1. polar orthorhombic (Pca21) ZrO2 with Y on 6.25% of the cation sites and Nb on 6.25% of the cation sites, (001) film at 0% biaxial strain, one quasi-random Zr28Y2Nb2O64 cell, uniform polarization reversal with the polar and spacer layers swapping roles: r²SCAN (remark: the same calculation in r2SCAN+rVV10 missed its lab check; real films switch at far lower fields) intrinsic coercive field from the path's steepest slope (forward) 7.6 MV/cm, intrinsic coercive field from the path's steepest slope (backward) 8.4 MV/cm
2. amorphous InZnO_x (In/Zn = 5/1), In atom (bonded to 6 O at 2.03 to 2.30 Å), defect-free, quenched sample 1: HSE06 on r2SCAN geometries (remark: such values missed their lab check, which had only other elements; a learned potential made the glass) quadrupole coupling C_Q of ¹¹⁵In -276 MHz
3. Hf0.5Zr0.5O2 (Pca2₁) doped with Ce at 6.25% of the cation sublattice, clamped to the polar phase's (111) plane at -2% biaxial strain, in its own lowest orientation, one quasi-random Hf15Zr15Ce2O64 cell: r2SCAN+rVV10 (remark: not checked against measurements) energy relative to the polar Pca21 film -0.3 meV per formula unit
4. tetragonal (P42/nmc) Hf0.5Zr0.5O2 with Al on 6.25% of the cation sites and compensating vacancies on 1.56% of the O sites, clamped to the polar phase's (111) plane at +1% biaxial strain, in its own lowest orientation, one quasi-random Hf15Zr15Al2O63 cell: r2SCAN+rVV10 (remark: the tetragonal cell is distorted, and is tetragonal only on average) volume per cation site 33.25 Å³, mean in-plane stress (positive if tensile) 0.6 GPa
5. IGZO (InGaZnO4) (No. 10), defect pair of Hf substituting for In and a vacant Zn site, Ga and Zn ordered in rows, charge 0, spin 1/2, on the In site with 6 O at a mean 2.19 Å, about C1 symmetry, nucleus: In with 6 O at 2.11 to 2.24 Å, 4.75 Å from the atom with the most spin: HSE06 (remark: this charge is never the stable one; the isotropic part lacks core polarization) principal ¹¹⁵In hyperfine value (smallest in size) -7.66 MHz, principal ¹¹⁵In hyperfine value (middle in size) -9.00 MHz, principal ¹¹⁵In hyperfine value (largest in size) -9.08 MHz
6. surface reaction MoO2F2* + B* ⟶ MoO2F* + BF* on the Mo(110) slab: rev-vdW-DF2 (remark: this method puts whole depositions too far uphill) reaction energy (each species adsorbed separately) -0.64 eV
7. [Zn(C2O4)(H2O)4] dissolved in water, octahedral, singlet, ligand bound by 2 carboxyl O; ligand, in any protonation state: oxalate: B3LYP-D4/C-PCM with no outer waters O-H bond length of the most positive H 0.971 Å, zero-point energy 323.4 kJ/mol, coordination number of Zn 6
8. gaseous ReI2, name: rhenium diiodide: ωB97X-D3(BJ) zero-point energy 0.030 eV
9. the gas-phase dissociative electron attachment e⁻ + ZrF(OH)2 → ZrF(OH)⁻ + OH: B2GP-PLYP-D3(BJ)//ωB97X-D3(BJ) (remark: not checked against measurements) thermochemical threshold energy at 0 K 4.94 eV
10. gaseous CoFCl, name: chlorofluorocobalt: ωB97X-D3(BJ) zero-point energy 0.083 eV
11. amorphous InGaO_x (In/Ga = 2/1), O atom (bonded to 3 In and 1 Ga; 3.74 Å from the defect) at an O vacancy (charge 0; the missing O was bonded to 1 In and 2 Ga; nearest metals Ga at 2.0 Å, In at 2.1 Å, Ga at 2.3 Å, In at 2.4 Å and In at 3.2 Å): r²SCAN (remark: such values missed their lab check; a learned potential made the glass) quadrupole coupling C_Q of ¹⁷O -1.69 MHz, field-gradient asymmetry η 0.79
12. scandium-doped anatase TiO2 (12 f.u. cell, 3 Ti → Sc, 1 additional Sc inserted interstitially), lowest arrangement found, stress-free, space group P1, the ideal anatase cell's axes a ≤ b: r2SCAN+rVV10 (remark: not checked against measurements; the cell is polar, so this may be a frozen ferroelectric's response; includes local shifts around the defects) ionic polarization from formal charges 5.8 μC/cm²
13. isolated neutral H–F atom pair, lowest electronic state found, spin-unrestricted: scalar-relativistic r2SCAN net number of unpaired spins (0.25 Å apart) 0.00, net number of unpaired spins (0.3 Å apart) 0.00, net number of unpaired spins (0.35 Å apart) 0.00, net number of unpaired spins (0.4 Å apart) 0.00, net number of unpaired spins (0.45 Å apart) 0.00, net number of unpaired spins (0.5 Å apart) 0.00
14. O2 on fluorinated anatase TiO2(101) (5.2 terminal and 5.2 bridging F per nm²), coverage 0.86 per nm², intact: r2SCAN+rVV10 deformation energy of the surface 0.00 eV, deformation energy of the adsorbate 0.00 eV, interaction energy of the deformed adsorbate and surface -0.15 eV, nonlocal dispersion term of the adsorption energy -0.10 eV, zero-point energy change on adsorption 0.02 eV, highest harmonic wavenumber of the adsorbate 1623 cm-1
15. AbbA-BccB-CaaC-stacked 3-layer InSe, sites lettered from the bottom, anions in capitals, doped by two symmetric gates, carriers at 300 K, atoms held fixed, steps are vacuum above minus below, each extrapolated to the plane midway between the outermost atoms: rev-vdW-DF2 (remark: the same calculation in r2SCAN+rVV10 missed its lab check) electrostatic potential step with 3×10¹³ electrons per cm² -29.2 mV
16. intermetallic Sc2RuIn (No. 123), r2SCAN structure: r2SCAN with spin–orbit coupling ballistic conductance per area (across the (001) plane) 0.473 ×10¹⁵ S/m², ballistic conductance per area (across the (100) plane) 0.304 ×10¹⁵ S/m², ballistic conductance per area (across the (110) plane) 0.341 ×10¹⁵ S/m², ballistic conductance per area (across the (101) plane) 0.379 ×10¹⁵ S/m², ballistic conductance per area (across the (111) plane) 0.380 ×10¹⁵ S/m²
17. surface reaction CoH(PF3)2_ads → Co(PF3)2_ads + H_ads on CoSi(100), Co/Si termination: harmonic transition-state theory on r2SCAN+rVV10//rev-vdW-DF2 (remark: the same calculation in rev-vdW-DF2 missed its lab check on barriers; the slab's lower magnetic state isn't used) log10 of the forward rate constant in s⁻¹ (200 °C) 8.4, log10 of the forward rate constant in s⁻¹ (300 °C) 9.3, log10 of the forward rate constant in s⁻¹ (400 °C) 10.0
18. reactant-side complex (gas-phase silylation, GaF3 + SiH4 → Ga(SiH3)F2 + HF), singlet: ωB97X-D3(BJ) entropy at 298 K and 1 bar relative to the separated reactants -107.0 J/(mol K), Ga-H distance (additional bond between the two reactants) 1.91 Å, Ga-H Mayer bond order (additional bond between the two reactants) 0.21, total Hirshfeld charge on the first reactant's atoms -0.20 e
19. β-silicon nitride, Al interstitial defect, charge +3, no free-carrier scattering, averaged over directions: HSE06 (partly with r2SCAN force constants) + T-matrix and Boltzmann transport (remark: the same calculation in r2SCAN missed its lab check on dopants that give free carriers; the defect's scattering is probably a little low; this method makes the pure crystal's conductivity far too high) lattice thermal conductivity at 300 K (1e17 defects/cm³) 204 W/(m K), lattice thermal conductivity at 300 K (1e18 defects/cm³) 201 W/(m K), lattice thermal conductivity at 300 K (1e19 defects/cm³) 182 W/(m K), lattice thermal conductivity at 300 K (1e20 defects/cm³) 114 W/(m K), lattice thermal conductivity at 300 K (1e21 defects/cm³) 46.6 W/(m K)
20. zircon-type hafnium orthosilicate, vacant Si site, net spin 1 μB at charge -1 and 2 μB at charge -2, in a metastable form at charge -1: HSE06 (remark: may be a broken-symmetry spin state; one charge is never the lowest (negative U); the spin is unsure; such energies were too low in their lab check) vertical emission energy if radiative (electron capture at charge -1) 3.66 eV, vertical photoionization energy (electron release from charge -2) 6.27 eV, vertical emission energy if radiative (hole capture at charge -2) 0.97 eV, vertical photoionization energy (hole release from charge -1) 3.58 eV
21. amorphous HfO2 with 6.7 F/nm², etch step *HfF5 + HCl(g) → *HfF5-Cl + H (on 1 O) (HCl splitting its H-Cl bond), at a site where one Hf atom starts bonded to F at 1.89, F at 2.06, F at 2.09, F at 2.15, F at 2.16, O at 1.96 Å, 1.19 nm² cell: rev-vdW-DF2//r2SCAN+rVV10 (remark: not checked against measurements; one patch of a glass that a learned potential made; one site of one small amorphous model; the surface is metastable, as it has a lower form) adsorption energy before reaction (negative if bound) -0.32 eV, reaction energy (from the separated reactants to the product) -0.19 eV
22. germanium-I, Ge interstitial, at the measured lattice, charge +1, spin 1/2, about Cs symmetry, nucleus: Ge with 4 Ge at 2.43 to 2.50 Å, 3.63 Å from the atom with the most spin: HSE06 (remark: this charge is never the stable one) net spin on the atom (in its Voronoi cell) 0.066 electrons, net s spin on the atom (in its PAW sphere) 0.007 electrons, net p spin on the atom (in its PAW sphere) 0.033 electrons, net d spin on the atom (in its PAW sphere) 0.002 electrons
23. rhodium metal (Rh) (No. 225), free-standing (111) slab, 1.76 nm thick,, 8 atomic layers, with 8 F atoms/nm² adsorbed in an ordered layer on the top face: RPBE on rescaled r2SCAN geometries density of states at the Fermi level (per atom of the conductor) 1.53 states/(eV atom)
24. the reaction CH2C* → CHC* + H* on Ir(211): RPBE//rev-vdW-DF2 activation barrier from the adsorbed reactant 0.50 eV